* MgS2O7 (P21): DFT (PBE) enthalpy of formation -1.63 eV/atom
* C₆O₂N₄S₂ (P1̄): r2SCAN+D4 enthalpy of formation 0.04 eV/atom
* Ni₂ScSbO₆ (R3): r2SCAN+U enthalpy of formation -2.09 eV/atom
* K₂BeS₂ (P2₁/c): DFT (r2SCAN) enthalpy of formation -1.32 eV/atom
* K₂PtZn (P3̄m1): r2SCAN+rVV10 enthalpy of formation -0.11 eV/atom
* BaCr2P2 (I4/mmm): DFT (PBE) enthalpy of formation -0.69 eV/atom
* Nb₆RhAu (Pm3̄): DFT (PBE) enthalpy of formation -0.20 eV/atom
* Sr₄CoFeN₄ (Cm): DFT (r2SCAN) enthalpy of formation -0.69 eV/atom